First-principles data

WOF3 in P212121 by r²SCAN+U and HSE06 -> total (electronic + ionic) dielectric constant 9
Ba3Zn5In2O11 in F-43m, cubic by r²SCAN -> total (electronic + ionic) dielectric constant 15
ABW-type CsAlSiO4 by r²SCAN -> total (electronic + ionic) dielectric constant 7
BiCu2InSe4 in I-42m, tetragonal by r²SCAN and r²SCAN+rVV10 -> total (electronic + ionic) dielectric constant 16
TiP2S6 in Fdd2, orthorhombic by r²SCAN -> total (electronic + ionic) dielectric constant 9
Cu2WO4 in P-1, triclinic by r²SCAN -> total (electronic + ionic) dielectric constant 12
TbAl3(BO3)4 in R32, rhombohedral by r²SCAN -> total (electronic + ionic) dielectric constant 10
γ-eucryptite (LiAlSiO4) by r²SCAN -> total (electronic + ionic) dielectric constant 5 [expt.: LiAlSiO4 (β-eucryptite): static permittivity = 5.5 (ceramic, 99% dense, sintered with 3% Li2O-GeO2 glass)]
TlCr3S5 in C2/m, monoclinic by r²SCAN and HSE06 -> total (electronic + ionic) dielectric constant 20
LaCr3(BO3)4 in R32, rhombohedral by r²SCAN+U and HSE06 -> total (electronic + ionic) dielectric constant 13
Ba2SrCaSb2O in Immm, orthorhombic by r²SCAN and r²SCAN+rVV10 -> total (electronic + ionic) dielectric constant 22
AcCl3 in P63/m, hexagonal by r²SCAN and r²SCAN+rVV10 -> total (electronic + ionic) dielectric constant 8
CaFeF6 in P-1, triclinic by r²SCAN+U and HSE06 -> total (electronic + ionic) dielectric constant 7
HgBeTe2 in I-42d, tetragonal by r²SCAN and r²SCAN+rVV10 -> total (electronic + ionic) dielectric constant 15
LiMgAl3H12 in P21/c, monoclinic by r²SCAN -> total (electronic + ionic) dielectric constant 6
SrAu2GeSe4 in I222 by r²SCAN and r²SCAN+rVV10 -> total (electronic + ionic) dielectric constant 17
Ag2CdO4 in I41/a, tetragonal by r²SCAN -> total (electronic + ionic) dielectric constant 14
La2Se2S in Cmc21, orthorhombic by r²SCAN and r²SCAN+rVV10 -> total (electronic + ionic) dielectric constant 18
Sr2MgZrS5 in Cmc21, orthorhombic by r²SCAN -> total (electronic + ionic) dielectric constant 28
Sr2ZnS3 in Pnma, orthorhombic by r²SCAN -> total (electronic + ionic) dielectric constant 12
Ba4Si2Te5Se3 in P1 by r²SCAN and r²SCAN+rVV10 -> total (electronic + ionic) dielectric constant 12
AgHg2BS4 in Pmn21, orthorhombic by r²SCAN -> total (electronic + ionic) dielectric constant 18
MgZnSeS in P3m1, trigonal by r²SCAN -> total (electronic + ionic) dielectric constant 8
LiNbF6 in R-3, rhombohedral by r²SCAN -> total (electronic + ionic) dielectric constant 6